Simulation summary

| crystal | symmetry | case | expt. | method | remark | result |
|---|---|---|---|---|---|---|
| 3C-SiC | F-43m | +4.5% biaxial strain in the (111) plane | unstrained SiC (cubic, F-43m): smallest direct gap = 6.0 eV (300 K) | WC | - | theoretical direct band gap 3.994 eV |
| ScW2B4 | Immm | - | - | r2SCAN meta-GGA | - | ρ(300 K) 16 μΩ·cm |
| Na3MoO3F3 | R3 | - | - | DFT (PBEsol) | - | low-frequency dielectric constant 7 |
| AgCu2AsO4 | I-42m | - | - | r2SCAN meta-GGA | - | atomic volume 13 Å³ per atom |
| NaCaLuH6 | P-6 | 10 GPa | - | HSE06 hybrid DFT | without LO-TO splitting | ω_max(Γ) 1402 cm⁻¹ |
| Ba4Zr3PbO12 | Im-3m | - | - | vdW-DF-cx | doubtful | hole effective mass (harmonic mean over directions) 1.208 mₑ |
| ordered Cd2PbSe1.5S0.5Te | C2 | - | - | HSE06 hybrid DFT | - | mean distance between the lead site and the 4 closest atoms 3.010 Å |
| BaCaAuAg | F-43m | - | - | MS0 | - | atomic volume 29 Å³ per atom |